First-principles data

the aqueous cleavage of the Si-N bond of Si(CH3)3-NHSiH3 (a cluster model of SiCN) by water (helped by NH3), 3 further explicit waters, etchant at 1 mol/L, associative path by r2SCAN-D4/SMD//B3LYP-D4 (remark: this method missed its lab check; in ωB97M-V/SMD it lies below a neighboring minimum, so is no barrier from that side) => Gibbs free energy ΔG at 25 °C of the second transition state, in which the Si–N bond breaks and H is transferred, referenced to infinitely separated reactants 93.9 kJ mol⁻¹
Si-Si bond cleavage by aqueous HF2⁻ in the Si(OSiH3)(SiH3)2-SiH3 cluster model of silicon beneath its native oxide, 3 further explicit waters, etchant at 1 mol/L, associative path by r2SCAN-D4/SMD//B3LYP-D4 (remark: this method missed its lab check; in ωB97M-V/SMD it lies below a neighboring minimum, so is no barrier from that side) => G(TS2) − G(separated reactants) for the Si–Si bond-breaking step at 25 °C 78.2 kJ mol⁻¹, relative free energy of TS3 (2 H transfers, 25 °C, isolated reactants = 0) 75.0 kJ mol⁻¹
water-induced Si–O bond scission in aqueous SiF3-OSi(OH)3 (a molecular model of SiO2), 6 further explicit waters, in pure water, associative path by r2SCAN-D4/SMD//B3LYP-D4 (remark: this method missed its lab check; in ωB97M-V/SMD it lies below a neighboring minimum, so is no barrier from that side) => G_rel of the 2nd TS (H transfer, 25 °C, reference: reactants at infinite separation) -21.9 kJ mol⁻¹
H3PO4 attack on a Si(OSiH3)F2-OSiH3 cluster representing SiO2 with Si–O bond rupture in aqueous medium, 4 further explicit waters, etchant at 1 mol/L, associative path by LC-ωPBE-D3(BJ)/SMD//B3LYP-D4 (remark: this method missed its lab check; in ωB97M-V/SMD it lies below a neighboring minimum, so is no barrier from that side) => G_rel of the 2nd TS (H transfer, 25 °C, reference: reactants at infinite separation) 39.3 kJ mol⁻¹